[HSE06 on r2SCAN geometries] a-InGaZnO₄, H atom (of a hydroxyl; nearest O at 1.007 and 1.57 Å; its O has Zn at 1.99 Å (which has 4 O), Zn at 2.04 Å (6 O), In at 2.15 Å (6 O)) at interstitial H (charge +1; as a hydroxyl; nearest metals Zn at 2.3 Å, Zn at 2.3 Å, Zn at 2.6 Å, Zn at 2.6 Å and In at 2.8 Å) (remark: such values missed their lab check, which had only other elements; a learned potential made the glass): quadrupole coupling C_Q of ²H = 0.176 MHz, field-gradient asymmetry η = 0.03
[transition-state theory on rev-vdW-DF2//r2SCAN+rVV10] clean ruthenium (0001) surface, reaction HfCl4 → HfCl3* + Cl* at a full inhibitor layer of trimethylamine (bound by NMe3 → C3H8N* + ½ H2; 3.2 per nm²), 1.57 nm² cell, gas at 10 Pa (remark: not checked against measurements; from a constrained structure, not a true saddle; the inhibitors move aside, over an unknown barrier; the top may be a constrained point on the way into the layer; with estimated vibrations): log10 of the net rate per site in s⁻¹, ignoring competing reactions (150 °C) = 0.4, log10 of the net rate per site in s⁻¹, ignoring competing reactions (250 °C) = 0.2, log10 of the net rate per site in s⁻¹, ignoring competing reactions (350 °C) = -1.1
[ωB97M-V//r2SCAN+rVV10] a-SiO₂ slab with 4.1 surface OH per nm², reaction [C4H9O3P]H* + MoO2Cl2 → [C4H9O3P]MoO2Cl* + HCl at a full inhibitor layer of butylphosphonic acid (bound by BuPO3H2 + OH* → PC4H10O3* + H2O; 3.4 per nm²), 1.45 nm² cell (remark: not checked against measurements; one patch of a glass that a learned potential made; the slab has a lower form): transition-state energy (relative to the separated reactants) = -0.48 eV, activation barrier (from the adsorbed state) = 0.46 eV
[r2SCAN ΔSCF] elemental silicon, C interstitial defect, charge 0, atom: C with 3 Si at 1.73 to 1.81 Å, part of the defect (remark: such values missed their lab check; one k-point can split like atoms by about 0.3 eV; r2SCAN's shift here is over 100% off that measured for like bonds): core-level C 1s binding-energy shift (relative to C on Si's site at charge 0) = -2.44 eV, initial-state part of the C 1s shift (relative to C on Si's site at charge 0) = -2.44 eV, final-state (screening) part of the C 1s shift (relative to C on Si's site at charge 0) = 0.00 eV
[r2SCAN+rVV10] initially bare amorphous HfO2, after adsorbing 15.1 HCl per nm², 1.20 nm² cell (remark: a rebuilt layer, which a real surface needn't reach; one patch of a glass that a learned potential made): highest occupied level of the slab's upper half (relative to vacuum) = -7.97 eV, lowest unoccupied level of the slab's upper half (relative to vacuum) = -3.79 eV